1. MnIr₃ in P6₃/mmc, hexagonal: r2SCAN meta-GGA volume 13.9 A^3/atom